First-principles data

1. otherwise adsorbate-free Si(001)-(2×1), reaction SiHCl2* → SiCl2* + H* (decomposition of an adsorbed fragment; the group's H moves to a surface Si atom that is three or more bonds from its site, and its Si atom bonds to a surface Si atom that is two bonds from its site) at the two atoms of one dimer (Si-SiHCl2 and Si-H), periodic surface cell, 2.36 nm²: rev-vdW-DF2//r²SCAN+rVV10 (remark: r2SCAN+rVV10 missed its lab check on barriers; a lower path may exist) activation barrier (from the start of the path) 1.45 eV, reverse barrier 2.27 eV, overall barrier (largest rise from any state to a later one) 1.45 eV
2. amorphous InGaZnO4 cooled from the melt at 3 K/ps, Zn atom (bonded to 4 O; 3.46 Å from the defect) at an O vacancy (charge 0; the missing O was bonded to 2 Ga and 1 Zn; nearest metals Zn at 1.4 Å, Ga at 1.6 Å, Ga at 2.6 Å, Ga at 3.2 Å and Zn at 3.5 Å): r2SCAN (remark: not checked against measurements; a learned potential made the glass; with the core hole its sign may differ) initial-state Zn 1s binding-energy shift (relative to its element's mean in the defect-free film) 0.08 eV, initial-state Zn 1s binding-energy shift (relative to the same atom without the defect) -0.05 eV
3. reaction of gaseous NbBr5 with 9/2 SiH3CH3(g) to give solid NbSi2, 5/2 SiBr2(g), 27/4 H2(g) and 9/2 CH3(g): ωB97M(2) with measured sublimation enthalpies and rev-vdW-DF2's formation energy of the solid (remark: the same calculation in ωB97M-V missed its lab check) reaction enthalpy at 298 K 10.36 eV
4. amorphous SiO2 (4.1 OH/nm²), etch step (*O)SiF3 + H2O(g) → *OH + SiF3(OH)(g) (H2O breaking the last Si-O back bond; once the site has reacted with 2 HF), initial Si site coordination: 3 F at 1.56/1.57/1.57 Å + 1 O at 1.60 Å, A_cell = 1.45 nm²: RPBE//r²SCAN+rVV10 (remark: not checked against measurements; one patch of a glass that a learned potential made; one site of one small amorphous model; the surface is metastable, as it has a lower form) adsorption energy before reaction (negative if bound) -0.02 eV, reaction energy (from the separated reactants to the separated products) 0.02 eV, reaction energy (from the separated reactants to the separated products, at the best site found) -0.11 eV, reaction energy (from the separated reactants to the adsorbed products, before desorption) -0.02 eV
5. dissociation of adsorbed NH into adsorbed H and N on Mo(321): rev-vdW-DF2 (remark: this method missed its lab check) activation barrier from the adsorbed reactant 0.97 eV
6. the gas-phase reaction SiH2I2 → SiI2 + H2: ωB97M(2)//PBE0-D3(BJ) (remark: not checked against measurements) reaction enthalpy at 298 K 138.4 kJ/mol
7. oxygen vacancy near the interface of silicon (001) with Si2N2O, 2.3 Å into the amorphous Si2N2O from interface 2, site bonded to 2 Si, E_F at the VBM of Si, vs. O2 molecules: r2SCAN (remark: one site in one model; not checked against measurements) formation energy (charge 0) 5.45 eV
8. CHC(O)O(ads) on Rh(211): RPBE//rev-vdW-DF2 (remark: the same calculation in rev-vdW-DF2 missed its lab check) formation energy (against CH4(g), H2O(g) and H2(g)) 3.90 eV
9. non-crystalline Al2SiO5, one H2 molecule, most stable site in a single supercell, center 2.57 Å from the nearest unperturbed host atom, shortest guest–host distance d(H–O) = 2.38 Å: r²SCAN on r²SCAN+rVV10 geometries (remark: not checked against measurements; a learned potential made the glass) solution energy (from the free gas, negative if bound) 0.15 eV
10. amorphous LaAlO3, reaction La-O + NH3 → La-NH2 + H-O of one molecule with one La-O bond, mean over 3 typical bonds: rev-vdW-DF2 on r²SCAN+rVV10 geometries (remark: the same calculation in r2SCAN+rVV10 missed its lab check on reaction energies; a learned potential made the glass; the search is unsure in glasses with a metal; at some sites the attacked bond doesn't fully break) reaction energy (from the free gas and the empty glass, negative if favourable) 1.53 eV
11. SnBr4 on the hydroxylated (0001) face of alpha-phase Al2O3 bearing 15.3 bridging OH nm⁻², 0.73 intact molecules per nm²: rev-vdW-DF2//r²SCAN+rVV10 (remark: not checked against measurements; a bond of the surface opens) adsorption energy (negative if bound) -0.75 eV
12. gas-phase ion-pair formation e⁻ + BMe2I → BMe2⁺ + I⁻ + e⁻: B2GP-PLYP-D3(BJ)//ωB97X-D3(BJ) (remark: not checked against measurements) thermochemical threshold energy at 0 K 6.74 eV
13. gaseous Ta(NtBu)(NMe2)⁺, doublet, cation of: (tert-butylimido)(dimethylamido)tantalum: ωB97X-D3(BJ) shortest Ta-N distance (center to ligand) 1.722 Å, longest Ta-N distance (center to ligand) 1.893 Å, N-Ta-N angle 103 degrees
14. gaseous triisopropoxooxovanadium (VO(OiPr)3), O atom (bonded to C and V; one of 3 alike), isolated-molecule calculation: r²SCAN ΔSCF on r²SCAN+rVV10 geometries (remark: its lab check passed, but lacked some of these elements) core-level O 1s binding energy (from the vacuum level, calibrated to one measured line) 536.82 eV, core-level O 1s binding-energy shift (relative to O bonded to 2 H in gaseous H2O) -3.08 eV, initial-state part of the O 1s shift (relative to O bonded to 2 H in gaseous H2O) -0.09 eV, final-state (screening) part of the O 1s shift (relative to O bonded to 2 H in gaseous H2O) -2.99 eV
15. titanium silicide TiSi2 in Fddd, no. 70, vacancy-assisted Ga migration, replacing silicon, with a silicon-site vacancy as its partner, axes labelled in order of increasing length a, b, c: PBEsol on r²SCAN geometries (remark: not checked against measurements) solute-vacancy binding energy (positive if they attract) 0.11 eV
16. wurtzite ZnO in P63mc, vacancy of O, net spin 1 μB at charge +1 and 0 μB at charge 0: DD-r²SCAN (remark: one charge is never the lowest (negative U); from an extrapolated curve; such barriers missed their lab check, and real ones can be far lower) classical capture barrier from the configuration-coordinate curves (electron capture at charge +1) 0.02 eV